Simulation summary

ordered Hf0.75Ti0.25Se1.25Te0.75 (space group P3m1), pressurized to 8 GPa
functional: r²SCAN+rVV10
relative change in volume ΔV/V0: -14.52 %

cobalt zirconium tantalum silicide (Co4ZrTaSi4) (space group Cmmm)
functional: r²SCAN+SOC
DOS within ~0.2 eV of EF: 0.407 states/eV per atom

hafnium tin platinum selenide (HfSnPt2Se8) (space group P2/m), ε_[100] = +2.4%, uniaxial
functional: HSE06+D3(BJ)
volume per atom: 22.2 Å^3/atom

CsRbTlInO4 (space group P2/m)
functional: WC
me*: 0.27 mₑ

Y3PtNi2 intermetallic (space group P4/mmm)
functional: PBEsol+DMFT
largest lasting magnetic moment of any d shell in the paramagnetic regime: 0.059 Bohr magnetons
max. d-shell μ_inst: 1.007 Bohr magnetons
quasiparticle mass renormalization: 1.150

Au8SnSi (space group P-42m)
functional: DFT-r2SCAN
theoretical energy band gap: 0.00 eV

scandium palladium phosphide (ScPdP) (space group F-43m)
functional: SevenNet-l3i5+D3(BJ) (machine-learned potential)
lowest ω_opt(Γ) (< 0 if imaginary): 179.4 1/cm

Be2SeS (space group Cmmm)
functional: DFT-PBEsol
heat of formation: -0.89 eV atom⁻¹

ordered Mg0.25Hg0.75Se0.25Te0.75 (space group Cm)
functional: DFT-r2SCAN
mass density: 6.733 g/cm^3
average nearest-neighbor distance: 2.745 Å
length of lattice vector a: 16.87 Å
lattice parameter b: 4.576 Å
lattice constant c: 7.855 Å
∠(a, c) of the conventional cell: 117.7 degrees

SnSi5C6 (space group P-4m2)
functional: DFT-PBEsol
heat of formation: -0.04 eV atom⁻¹

LaRhGa6 (space group P4/mmm)
functional: DFT-HSE06
heat of formation: -0.66 eV atom⁻¹

Cd3HgZn2Te6 (space group P3m1), at 1.5 GPa
functional: DFT (LDA)
remark: doubtful: the gap is so narrow that the bands may be crossed or inverted
theoretical energy band gap: 0.12 eV

zinc molybdenum nitride (ZnMoN2) (space group P63mc), +3% equibiaxial strain in (10-10)
functional: DFT-HSE06
remark: doubtful
theoretical energy band gap: 0.29 eV

calcium silver selenide (CaAg2Se2) (space group P-3m1)
functional: vdW-DF2
remark: without LO-TO splitting
ω_max(Γ): 168 1/cm

TaNb2Mo5 intermetallic (space group I4/mmm)
functional: DFT-r2SCAN
DOS within ~0.2 eV of EF: 0.479 states/eV per atom

Si2CSn (space group Fmm2), +2.4% equibiaxial strain in (001)
functional: DFT-HSE06
theoretical energy band gap: 0.35 eV